Crystal & Space group & Functional & Bulk modulus B [GPa] \\
\hline
Ca4La2AlInO2 & I4/mmm & MACE-MPA-0 (machine-learned potential) & 57 \\